Calculated properties

Q: What does PBEsol on rescaled r²SCAN geometries give for a free-standing (110) slab, 1.76 nm thick, of Al3Os2 [I4/mmm] (8 atomic layers)?
A: The Fermi-level DOS per atom is 0.709 states/(eV atom).

Task: estimate the LDA on PBEsol geometries result for randomly placed Nb atoms on Al sites in NiAl [Pm-3m] (11.8 per 100 lattice sites, or 24% of the Al sites, begun with parallel moments).
Answer: Fermi-level DOS per atom 0.60 states/(eV atom)

Q: What does r²SCAN on rescaled PBEsol geometries give for a free-standing (0001) slab, 1.19 nm thick, of Co [P6_3/mmc] (6 atomic layers, with 9.6 Cl atoms/nm² adsorbed in an ordered layer on the top face)?
A: The N(E_F) per atom of the conductor is 0.625 states/(eV atom).

Q: What does DFT (PBEsol) give for antisite mixing between the sublattices of Al3Cu2 [P-3m1] (long-range order parameter 0.00, where 1 is ordered and 0 random) (remark: the lattice partly rebuilt itself on relaxing; a cell changed shape, which a film might not allow; not fully relaxed)?
A: The Fermi-level DOS per atom is 0.31 states/(eV atom) and the ΔE per atom with respect to the ideal crystal is 0.119 eV per atom.

Task: estimate the r2SCAN meta-GGA result for a free-standing 1.24 nm thick (100) film of CoSi2 [Fm-3m] (9 atomic layers, both faces Si-terminated, with 7.1 O atoms/nm² adsorbed in an ordered layer on the top face) (remark: magnetic here, unlike the bulk, perhaps spuriously).
Answer: N(E_F) per atom of the conductor 0.309 states/(eV atom)

Task: estimate the r²SCAN on PBEsol geometries result for randomly placed Re atoms on Al sites in Al3Sc [Pm-3m] (12.0 per 100 lattice sites, or 16% of the Al sites).
Answer: Fermi-level DOS per atom 0.41 states/(eV atom)

Q: What does LDA on PBEsol geometries give for Ga randomly substituted for Al in AlRu [Pm-3m] (25.0 per 100 lattice sites, or 50% of the Al sites)?
A: The Fermi-level DOS per atom is 0.80 states/(eV atom).

Task: estimate the PBEsol on rescaled r²SCAN geometries result for a free-standing 1.08 nm diameter [2-1-10] nanowire of Ta2N [P-3m1] (21 atoms per repeat, as Ta14N7).
Answer: Fermi-level DOS per atom 0.536 states/(eV atom)

Q: What does LDA on PBEsol geometries give for randomly placed Ni atoms on Mo sites in Mo [Im-3m] (12.0 per 100 lattice sites)?
A: The Fermi-level DOS per atom is 0.80 states/(eV atom).

Q: What does RPBE on rescaled r²SCAN geometries give for a free-standing (10-10) slab, 0.51 nm thick, of Ti [P6_3/mmc] (4 atomic layers, both faces Ti-terminated and cut 0.85 Å above the next layer) (remark: a lower magnetic state may have been missed; functionals differ widely on its moments)?
A: The Fermi-level DOS per atom is 2.08 states/(eV atom).

Task: estimate the RPBE on rescaled r²SCAN geometries result for a free-standing (112) slab, 1.43 nm thick, of Pt2Si [I4/mmm] (7 atomic layers).
Answer: Fermi-level DOS per atom 0.341 states/(eV atom)

Task: estimate the LDA on PBEsol geometries result for Ga randomly substituted for Ru in Ru [P6_3/mmc] (3.1 per 100 lattice sites).
Answer: Fermi-level DOS per atom 0.81 states/(eV atom)

Task: estimate the r²SCAN on PBEsol geometries result for Ag randomly substituted for Ni in NiSi [Pnma] (3.1 per 100 lattice sites, or 6% of the Ni sites).
Answer: Fermi-level DOS per atom 0.27 states/(eV atom)

Task: estimate the RPBE on rescaled r²SCAN geometries result for a free-standing (11-20) slab, 1.49 nm thick, of IrAl3 [P6_3/mmc] (7 atomic layers).
Answer: Fermi-level DOS per atom 0.192 states/(eV atom)

Task: estimate the LDA on PBEsol geometries result for randomly placed Sc vacancies in Sc2Al [P63/mmc] (5.9 per 100 lattice sites, or 9% of the Sc sites) (remark: many defects may have changed form on relaxing).
Answer: Fermi-level DOS per atom 1.1 states/(eV atom)

Q: What does r2SCAN meta-GGA give for a free-standing (10-11) slab, 0.74 nm thick, of VSi2 [P6_222] (16 atomic layers, both faces Si-terminated and cut 0.60 Å above the next Si layer) (remark: magnetic here, unlike the bulk, perhaps spuriously; functionals differ widely on its moments)?
A: The Fermi-level DOS per atom is 0.488 states/(eV atom).

Q: What does RPBE on rescaled r²SCAN geometries give for a freestanding NW (wire axis ∥ [100], D = 1.01 nm) of TaC [Fm-3m] (32 atoms per repeat, as Ta16C16)?
A: The Fermi-level DOS per atom is 0.358 states/(eV atom).

Task: estimate the DFT (PBEsol) result for amorphous W72B18N10 (melt-quenched) (remark: a learned potential made the glass).
Answer: g(E_F) 0.51 states/(eV atom)

Q: What does PBEsol on rescaled r²SCAN geometries give for a freestanding NW (wire axis ∥ [2-1-10], D = 0.98 nm) of Al3Pt2 [P-3m1] (20 atoms per repeat, as Al12Pt8) (remark: partly reconstructed from the ideal cut)?
A: The Fermi-level DOS per atom is 0.461 states/(eV atom).

Task: estimate the DFT (PBEsol) result for non-crystalline Ni2Si (melt-quenched, begun with parallel moments) (remark: a learned potential made the glass).
Answer: g(E_F) 0.51 states/(eV atom) and energy above the Pnma crystal 0.142 eV/atom

Q: What does r²SCAN on PBEsol geometries give for randomly placed Ni atoms on Ti sites in TiSi2 [Fddd] (11.9 per 100 lattice sites, or 36% of the Ti sites)?
A: The Fermi-level DOS per atom is 0.36 states/(eV atom).

Task: estimate the PBEsol on rescaled r²SCAN geometries result for a free-standing 1.52 nm diameter [100] nanowire of ScAl [Pm-3m] (32 atoms per repeat, as Al16Sc16).
Answer: Fermi-level DOS per atom 0.662 states/(eV atom)

Task: estimate the PBEsol + non-self-consistent spin-orbit coupling on rescaled r²SCAN geometries result for a free-standing (110) slab, 1.89 nm thick, of HfSi2 [Cmcm] (32 atomic layers, both faces Si-terminated and cut 0.38 Å above the next Si layer).
Answer: Fermi-level DOS per atom 0.267 states/(eV atom)

Task: estimate the PBEsol on rescaled r²SCAN geometries result for a free-standing (010) slab, 0.77 nm thick, of RhSi [Pnma] (5 atomic layers) (remark: functionals differ widely on its moments).
Answer: Fermi-level DOS per atom 0.629 states/(eV atom)

Task: estimate the LDA on PBEsol geometries result for amorphous Ru35W65 (melt-quenched) (remark: one sample is partly crystalline; a learned potential made the glass).
Answer: g(E_F) 0.81 states/(eV atom)

Task: estimate the DFT (PBEsol) result for non-crystalline W72Si18C10 (melt-quenched) (remark: a learned potential made the glass).
Answer: g(E_F) 0.55 states/(eV atom)

Q: What does PBEsol on rescaled r²SCAN geometries give for a free-standing 2.88 nm thick (001) film of Al3Hf [I4/mmm] (D022 structure, 13 atomic layers, both faces Al-terminated)?
A: The Fermi-level DOS per atom is 0.347 states/(eV atom).

Q: What does DFT (PBEsol) give for randomly placed C atoms on Ni sites in Ni2Al3 [P-3m1] (6.0 per 100 lattice sites, or 15% of the Ni sites) (remark: many defects may have changed form on relaxing; a cell changed shape, which a film might not allow)?
A: The Fermi-level DOS per atom is 0.30 states/(eV atom).

Q: What does r²SCAN on PBEsol geometries give for randomly placed Zr atoms on Rh sites in Rh [Fm-3m] (5.8 per 100 lattice sites)?
A: The Fermi-level DOS per atom is 1.1 states/(eV atom).

Task: estimate the r²SCAN on PBEsol geometries result for W randomly substituted for Ir in Ir [Fm-3m] (2.9 per 100 lattice sites).
Answer: Fermi-level DOS per atom 0.83 states/(eV atom)

Q: What does PBEsol on rescaled r²SCAN geometries give for a free-standing (010) slab, 4.71 nm thick, of ZrSi2 [Cmcm] (31 atomic layers, both faces Si-terminated and cut 2.14 Å above the next Zr layer)?
A: The Fermi-level DOS per atom is 0.310 states/(eV atom).

Q: What does r2SCAN meta-GGA give for a free-standing 0.81 nm diameter [111] nanowire of OsAl [Pm-3m] (20 atoms per repeat, as Al10Os10) (remark: partly reconstructed from the ideal cut; magnetic here, unlike the bulk, perhaps spuriously; functionals differ widely on its moments; another spin state competes; another spin state is nearly tied, and may conduct very differently)?
A: The Fermi-level DOS per atom is 0.474 states/(eV atom).